DFT results

| Crystal | Space group | Theory | Remark | Electron effective mass [m_e] | experiment |
|---|---|---|---|---|---|
| magnesium beryllium zinc sulfide MgBeZn₂S₄ | R3m | HSE06 | - | 0.24 | - |
| As₃Ge₂PZn₂ | C2 | r2SCAN | - | 0.06 | - |
| potassium chloride KCl | - | PBEsol | - | 0.44 | electron mass = 0.9 m_e (polaron mass, approximate, cyclotron resonance) |
| ordered ZrS₁.₅Se₀.₅ | Pm | rVV10 | - | 0.60 | - |
| Ba₄O₃Te | Pm3̄m | mTASK | - | 0.49 | - |
| BaCa₂O₂Se₂Sr | P3m1 | LDA | - | 0.32 | - |
| B₂BaMgO₆Sr | Cm | vdW-DF-C09 | - | 0.48 | - |
| CaSc2ZrO6 | R-3 | PBEsol | doubtful | 1.62 | - |
| Br₂Cl₂MgRb₂ | I4/mmm | HISS | - | 0.37 | - |
| barium zirconium vanadium oxide BaZrV₂O₈ | P3̄m1 | PBEsol+U | - | 1.11 | - |
| strontium titanium fluoride SrTiF₆ | R3̄ | mBEEF | doubtful | 5.85 | - |
| CaCdZnS3 | Cm | MS0 | - | 0.26 | - |
| AsIn₅NP₃ | Imm2 | HISS+SOC | - | 0.08 | - |
| HgS₄Se₄Zn₇ | P3m1 | r2SCAN | - | 0.15 | - |
| ordered Mg₀.₅Hg₀.₅S | P4̄m2 | PBEsol | - | 0.15 | - |
| CuGa₂LiS₃Se | P1 | PBEsol | - | 0.19 | - |
| ordered AlAs₀.₈Sb₀.₂ | I4̄m2 | r2SCAN | - | 0.35 | - |